{"formula": "AlGa4InN6", "sg": "Cm, monoclinic", "case": "uniaxial ε_[100] = +2%, ε⊥ = 0", "xc": "DFT-PBEsol", "calculated minimum direct energy gap [eV]": 1.580}
{"formula": "GeSi2N4", "sg": "Pm, monoclinic", "case": "uniaxial strain ε = -1% along [001]", "xc": "GFN1-xTB (tight binding)", "hole conductivity effective mass (directional harmonic mean) [m0]": 1.995, "E(ε) − E(0) [meV/atom]": 0.685, "σ_uniaxial (tensile > 0) [GPa]": -1.845}
{"formula": "Pb2Si4CGe5", "sg": "P3m1, trigonal", "case": "under an applied pressure of 4.5 GPa", "xc": "r2SCAN+rVV10", "average volume per atom [Å³/atom]": 20.0}
{"formula": "Ti2ScKO6", "sg": "Amm2, orthorhombic", "xc": "hybrid DFT (HSE06)", "calculated minimum direct energy gap [eV]": 4.646}
{"formula": "GeSi5", "sg": "P3m1, trigonal", "case": "under an applied pressure of 2 GPa", "xc": "DFT-PBE", "average volume per atom [Å³/atom]": 20.4}
{"formula": "ordered WS1.5Se0.5", "sg": "P3m1, trigonal", "xc": "GLLB-SC", "hole conductivity effective mass (directional harmonic mean) [m0]": 0.695}
{"formula": "SiO2", "sg": "C2/c, monoclinic", "xc": "DFT (LDA)", "calculated VBM–CBM gap [eV]": 7.30, "experiment": "SiO2 (quartz, P3121): band gap 9.0 eV (approximate)"}
{"formula": "AlB2N3", "sg": "C2/m", "xc": "r2SCAN+rVV10", "calculated VBM–CBM gap [eV]": 3.38}
{"formula": "1T-HfSe2", "case": "-0.5% biaxial strain parallel to (0001)", "xc": "CHGNet 0.3.0+D3(BJ) (machine-learned potential)", "remark": "without LO-TO splitting", "top zone-centre optical mode [cm^-1]": 211}
{"formula": "AlBiFe2O6", "sg": "R3", "xc": "CHGNet 0.3.0 (machine-learned potential)", "remark": "without LO-TO splitting", "top zone-centre optical mode [cm^-1]": 642}
{"formula": "ordered Ga0.5Al0.5Sb0.25As0.75", "sg": "Amm2, orthorhombic", "xc": "DFT-PBEsol", "remark": "without LO-TO splitting", "top zone-centre optical mode [cm^-1]": 362}
{"formula": "AlGa3InY3N8", "sg": "Pm, monoclinic", "case": "uniaxial strain ε = +1% along [001]", "xc": "PET-OMAD-S+D3(BJ) (machine-learned potential)", "E(ε) − E(0) [meV/atom]": 0.477, "σ_uniaxial (tensile > 0) [GPa]": 1.109}